Compound  Space group  Case  Method  Remark  Result
amorphous SiO2 surface bearing 4.1 OH groups per nm²  -  reaction [C5H15N2Si]* + Ru(tmm)(CO)3 → [C5H15N2Si]Ru(tmm)(CO)2* + CO (Ru(tmm)(CO)3 = tricarbonyl(trimethylenemethane)ruthenium) at a full inhibitor layer of tris(dimethylamino)(methyl)silane (bound by SiMe(NMe2)3 + H* → SiC5H15N2* + C2H7N; 1.4 per nm²), A = 1.45 nm², P = 10 Pa  transition-state theory on rev-vdW-DF2//r²SCAN+rVV10  not checked against measurements; an unconfirmed saddle; one patch of a glass that a learned potential made; the slab has a lower form; with estimated vibrations  log10(k/s⁻¹) from the adsorbed state at 250 °C -7.4
clean β-Si3N4(0001) slab  -  band of the torsion of CH3 bonded to C (mixed with the torsion of CH3 bonded to N; one mode per cell) at the reacting site after the step Hf(NEtMe)4 → Hf(NEtMe)3* + NEtMe*, cell area 1.5 nm²  DFT (PBEsol)  such values missed their lab check in r2SCAN+rVV10; the product may have lower forms; less sure, as it couples to atoms that were held  harmonic normal-mode frequency 293 cm-1
amorphous Al2O3 with 7.2 OH per nm²  -  reaction O-H* + EtI → O-C2H5* + HI (EtI = iodoethane), 1.11 nm² cell  optB88-vdW//r²SCAN+rVV10  not checked against measurements; one patch of a glass that a learned potential made; other bonds change too; the slab has a lower form  reaction energy before product desorption, relative to the separated reactants 0.08 eV; ΔE_rxn (separated reactants → separated products) 0.32 eV; ΔE_des (gaseous product) 0.25 eV
gaseous TaH2F  -  name: fluorodihydridotantalum  B2GP-PLYP-D3(BJ)//ωB97X-D3(BJ)  not checked against measurements  vertical ionization potential 8.14 eV; adiabatic ionization potential 7.87 eV
amorphous HfO2 surface bearing 6.7 OH groups per nm²  -  HfCl4 adsorbed on a full inhibitor layer of (dimethylamino)trimethylsilane (bound by SiMe3(NMe2) + H* → SiC3H9* + C2H7N; 2.5 per nm²), A = 1.19 nm², P = 10 Pa  transition-state theory on ωB97M-V//r²SCAN+rVV10  not checked against measurements; one patch of a glass that a learned potential made; with estimated vibrations  log10 of the equilibrium site occupancy (fraction of sites) by the intact molecule at 250 °C, neglecting reactions -0.2
overlayer of Al2O3 on (001)-oriented InAs terminated by indium atoms  -  mean line of the regular Al atoms inside the amorphous Al2O3 in a stack  r²SCAN ΔSCF on HSE06 geometries  one small model of the interface  Al 2p binding energy relative to the InAs VBM, calibrated to one measured peak 74.21 eV
pristine ruthenium (0001) substrate  -  C atom (in C8H10ORu; bonded to 3 H and C) of reacted RuCpEt(CO)2 (split into C8H10ORu (on Ru) and CO (on Ru)), at a coverage of 0.99/nm²  RPBE ΔSCF on r²SCAN+rVV10 geometries  not checked against measurements; other products may be lower  core-level C 1s binding-energy shift (relative to C bonded to 3 H and C in gaseous RuCpEt(CO)2, after adding the adsorbate-free surface's work function) -0.78 eV
decomposition of surface-bound HCOOH to surface-bound COOH and H on Mo(110) with 5.3 coadsorbed Cl atoms per nm²  -  surface cell area 1.12 nm²  harmonic transition-state theory on optB88-vdW//rev-vdW-DF2  the same calculation in rev-vdW-DF2 missed its lab check on clean surfaces' barriers; the barrier may be too high, as the path starts above the reactants' lowest state; the layer rearranges into a higher form than its reference, and a lower one may exist; any barrier to entering the layer is left out  log10 of the probability of reaction per impinging gas molecule at 300 °C, provided the layer does not block it 0.0
gas-phase reaction Ag(hfac) + H2O → Ag(OH) + Hhfac  -  hfac: hexafluoroacetylacetonato  CCSD(T)//PBE0-D3(BJ)  not checked against measurements  reaction enthalpy change, ΔH_rxn (298 K) 127.3 kJ/mol
diffusion of the Si vacancy along the (114)[1-10] symmetric tilt grain boundary in C11b MoSi2  -  -  RPBE  not checked against measurements  ΔE_m ([1-10]) 0.28 eV; ΔE_m ([22-1]) 2.31 eV; lowest-direction migration energy relative to bulk -0.25 eV; migration barrier in the easiest direction minus the bulk's, plus the segregation energy -2.58 eV
NbSi2  P6222  freestanding (0001) thin film (t = 0.44 nm), at 300 K, for charge transport in the [11-20] direction in a slab of 2 atomic planes  PBEsol on rescaled r²SCAN geometries  not checked against measurements  ballistic electrical conductance per unit width with a rigid -0.2 eV shift of the Fermi level 3.26 G₀/nm; ballistic electrical conductance per unit width with a rigid -0.1 eV shift of the Fermi level 3.38 G₀/nm; ballistic electrical conductance per unit width with a rigid +0.1 eV shift of the Fermi level 3.53 G₀/nm; ballistic electrical conductance per unit width with a rigid +0.2 eV shift of the Fermi level 3.21 G₀/nm
anatase cell of 8 TiO2 units with 1 Gd and 1 Ta occupying Ti positions  -  most stable ordering identified (P1), optimized at zero stress, undistorted anatase axes labeled so that a ≤ b, single-domain state at 0 K and fixed strain  r²SCAN+rVV10 with PBEsol's Born charges and ε∞  this method missed its lab check; seems to include a switch that may be irreversible; the cell is polar, so this may be a frozen ferroelectric's response  large-signal permittivity along b over ±1 MV/cm 99.3; field-induced polarization at 1 MV/cm along the b axis, for the stiffer field polarity 4.55 μC/cm²; charged energy density for a b-axis field of 1 MV/cm with the dielectrically stiffer polarity 2.23 J/cm³; change in polarization on applying 1 MV/cm along the softer of the ±b directions 12.85 μC/cm²; b-axis energy storage density (ESD) at 1 MV/cm in the softer sense 2.33 J/cm³